Simulation summary

Crystal & Space group & System & Method & Remark & Result \\
\hline
Sc$_4$ZrAg$_3$ & P4/mmm & Pt atom occupying an Ag lattice site (14-fold site), site fraction 1/12 & r²SCAN+SOC & doubtful: it includes the strain energy of another functional's geometry & substitutional energy -2.2 eV \\
(010)-oriented Ca$_2$Ga$_3$Al surface & Cm & 4.5 Å thin film & LDA & doubtful: it includes the strain energy of another functional's geometry & γ$_{surf}$ 1.1 J/m^2 \\
MgNiO2 & Pmmm & N substituting for O (next to 4 Mg and 2 Ni), 1 in 24 & PBEsol & - & net spin magnetic moment per cell 1 μB; highest spin magnetic moment among all atomic sites 1.372 μB \\
WPd$_{12}$In$_3$ & P4/mmm & - & LAK & - & DOS near E$_F$ (about ±0.4 eV) 0.432 states/eV per atom \\
Mg$_4$SiGeSe$_8$ & F$\bar{4}$3m & - & PET-MAD-S 1.6 (machine-learned potential) & - & shear modulus (VRH average) 33.60 GPa; Young's modulus E in the Hill approximation 85.34 GPa; highest Γ-point phonon frequency of the simulation cell 372.8 cm-1; ΔE$_{mix}$ vs. Fd$\bar{3}$m Mg$_2$SiSe$_4$ and Fd$\bar{3}$m Mg$_2$GeSe$_4$ 1.077 meV per atom; polycrystalline Poisson's ratio ν (Hill average) 0.270; polycrystalline longitudinal elastic wave velocity v$_l$ 4.947 km s⁻¹ \\
(10$\bar{1}$0)-oriented YRhIn surface & P$\bar{6}$2m & 6.4 Å thin film & r2SCAN & - & γ$_{surf}$ 1.4 J/m^2 \\
HfNAt & Pmmn & two-dimensional structure, number of layers: 1 & r²SCAN+D3(BJ) & - & IP 5.3 eV \\
Hf$_4$Zr$_8$Ag$_3$Au & I4/mmm & - & SevenNet-l3i5 (machine-learned potential) & - & shear modulus (VRH average) 27.62 GPa; Young's modulus E in the Hill approximation 75.97 GPa; highest Γ-point phonon frequency of the simulation cell 170.1 cm-1; ΔE$_{mix}$ vs. P4/mmm HfZr$_2$Ag and P4/mmm HfZr$_2$Au 3.570 meV per atom; polycrystalline Poisson's ratio ν (Hill average) 0.375; polycrystalline longitudinal elastic wave velocity v$_l$ 3.828 km s⁻¹ \\